According to r2SCAN+rVV10 with HSE06 band edges, I4/mmm NbPd3(001) on F-43m GaAs(110) (remark: this method failed a lab check: a barrier's change between two metals on one substrate) has an electron barrier of 0.45 eV and a hole barrier of 0.86 eV.

According to r2SCAN+rVV10, Ca (111) on a MoSi₂ (001) substrate has a spacing of 2.12 Å.

According to r2SCAN with hybrid band edges, the P₀.₆Sc₀.₄O₂.₁/GaN heterojunction (remark: a learned potential made the glass; this method failed a lab check: barrier for electrons) has an electron barrier of 4.053 eV.

At the r2SCAN+rVV10 with HSE06 band edges level, orthorhombic Sb₂S₃ (100) contacted by cubic CoAl (110) (remark: this method failed a lab check: a barrier's change between two metals on one substrate) shows an electron barrier of 0.76 eV and a hole barrier of 1.03 eV.

At the r2SCAN+rVV10 level, cubic GeTe (111) covered by cubic LiGa (111) shows a shortest distance across of 2.62 Å and an interface dipole of -1.89 eV.

At the r2SCAN+rVV10 level, cubic SrN₂O₆ (110) covered by cubic BP (110) shows a work of separation of 0.68 J/m², a shortest distance across of 1.52 Å and an interface dipole of 1.01 eV.

At the DFT (r2SCAN) level, crystalline Mo₃WN₄ on top of Al₂O₃, interfacial oxygen 7 nm⁻² (remark: a learned potential made the glass; this method failed its lab check) shows an effective work function of 4.730 eV.

At the r2SCAN+rVV10 with HSE06 band edges level, orthorhombic Cs₂S₃ (010)/tetragonal AlInP₂ (001) [zincblende (100)] shows a valence offset (film less substrate) of -0.19 eV and a conduction offset (film less substrate) of 0.04 eV.